Computed values

With DFT-LDA, we obtain for the (010) surface of Ba3MgGe2 (Ibam) (7.7 Å film) a calculated min. direct gap of 0.344 eV.

With DFT (PBEsol), we obtain for rhombohedral MnCr2GeTe6 (#146) a DOS within ~0.4 eV of E_F of 0.494 states/eV per atom, a DOS spin polarization near E_F of 20.29 % and a largest local magnetic moment (spin contribution) of 3.407 Bohr magnetons.

With HSEsol, we obtain for orthorhombic Ba6Mg2In (#69) a calculated electronic band gap of 0.00 eV.

With r2SCAN meta-GGA, we obtain for neutral Al on the Mg site in trigonal MgAu2ZnAl (#156) (supercell size: 30 atoms) a DOS within ~0.4 eV of E_F of 0.239 states/eV per atom.

With r2SCAN+SOC, we obtain for cubic AuSb (#225) a DOS within ~0.2 eV of E_F of 0.461 states/eV per atom and an average electron speed at the Fermi level of 12.77 10⁵ m/s.

Calculations on a Cd-on-In substitution (site 1 of 5) in rhombohedral Au4In5Sn3 (#160) (6.67% Cd doping) with HSE06 hybrid DFT yield a DOS within ~0.4 eV of E_F of 0.319 states/eV per atom.

Calculations on rhombohedral Ca4Pt3Ag (#166) with HSE06 hybrid DFT yield a calculated electronic band gap of 0.00 eV.

Calculations on tetragonal Mg6In2N (#123) with DFT-LDA yield a DOS within ~0.4 eV of E_F of 0.328 states/eV per atom.